First-principles data

SrGaF5 (C2/c), O substituting for F (site 3 of 3), 1 in 20 by DFT-PBEsol => total spin moment per cell 1 Bohr magnetons, maximum local spin moment 0.805 Bohr magnetons
U₂Ni₂Sn (P4/mbm, tetragonal), (100) surface plane, slab thickness = 6.7 Å by DFT (LDA) (remark: doubtful: it includes the strain energy of another functional's geometry) => E_surf 1.93 J/m2